Calculated properties

formula  symmetry  method  mean Ba Bader volume [Å^3]  mean Cu Bader volume [Å^3]  mean Ag Bader volume [Å^3]
Ba4Cu3Ag intermetallic  Pmm2  r²SCAN  36.2  32.0  36.8